At the GGA-PBEsol level, B7NP6 [I-4m2] shows a m<sub>e</sub>* of 0.32 m₀. At the r²SCAN level, ScCuSe<sub>2</sub> (scandium copper selenide) [P-42<sub>1</sub>m] shows a m<sub>e</sub>* of 0.50 m₀. According to r²SCAN+rVV10, Ag<sub>2</sub>PbSiSTe<sub>3</sub> [Cm] has a m<sub>e</sub>* of 0.46 m₀. At the GGA-PBEsol level, YSc<sub>2</sub>GaN<sub>4</sub> (yttrium scandium gallium nitride) [Pm] shows a m<sub>e</sub>* of 0.73 m₀. According to r²SCAN+D3(BJ), Sb<sub>2</sub>Te<sub>2</sub>Se [P2<sub>1</sub>/m] has a m<sub>e</sub>* of 0.19 m₀. According to TASK, Sn<sub>3</sub>AlC<sub>3</sub>N [Pm] has a m<sub>e</sub>* of 0.18 m₀. According to LDA, SrCO3 [R3m] has a m<sub>e</sub>* of 0.85 m₀. According to HSE06+D3(BJ), Bi2SSeTe [P21/m] has a m<sub>e</sub>* of 0.16 m₀. At the r²SCAN level, Li3AsO4 [I-42m] shows a m<sub>e</sub>* of 0.58 m₀. According to r²SCAN+D3(BJ), AuS<sub>2</sub>I [C222<sub>1</sub>] (remark: doubtful: two programs disagree under rVV10) has a m<sub>e</sub>* of 0.44 m₀. According to GGA-PBEsol, CaAg2SeTe [P3m1] has a m<sub>e</sub>* of 0.08 m₀. According to GGA-PBEsol, Al<sub>3</sub>PAs<sub>2</sub> [Imm2] (remark: doubtful) has a m<sub>e</sub>* of 0.31 m₀. At the GGA-PBEsol level, Ba2SrZnS4 [Cmmm] shows a m<sub>e</sub>* of 0.22 m₀. At the r²SCAN+D3(BJ) level, Be<sub>2</sub>Na<sub>2</sub>SbAs [P-6m2] (1 + 1 superlattice) shows a m<sub>e</sub>* of 0.49 m₀. At the TASK level, Sr2HgF6 [Immm] shows a m<sub>e</sub>* of 1.06 m₀. At the HSE level, La<sub>2</sub>AlGaO<sub>6</sub> (lanthanum aluminum gallium oxide) [R-3] shows a m<sub>e</sub>* of 0.92 m₀. At the r²SCAN level, MgCdO<sub>2</sub> (magnesium cadmium oxide) [Pmmn] shows a m<sub>e</sub>* of 0.25 m₀. According to BEEF-vdW, Al<sub>3</sub>InP<sub>2</sub>Sb<sub>2</sub> [Cm] (remark: doubtful) has a m<sub>e</sub>* of 0.13 m₀. According to r²SCAN+D4+SOC, InCu2PSe4 [I-42m] (remark: doubtful: the gap is so narrow that the bands may be inverted) has a m<sub>e</sub>* of 0.35 m₀. At the SOGGA11 level, ScInN<sub>2</sub> (scandium indium nitride) [P4/nmm] shows a m<sub>e</sub>* of 0.33 m₀. According to GGA-PBEsol, Al<sub>2</sub>MgGeN<sub>4</sub> [I-42m] has a m<sub>e</sub>* of 0.32 m₀. According to v2-sregTM, aluminum arsenate [Cmcm] has a m<sub>e</sub>* of 0.39 m₀. At the r²SCAN level, NaSrP (sodium strontium phosphide) [P4/nmm] shows a m<sub>e</sub>* of 0.17 m₀. According to vdW-DF-C09, ZrPtO<sub>4</sub> (zirconium platinum oxide) [I4<sub>1</sub>md] has a m<sub>e</sub>* of 1.05 m₀.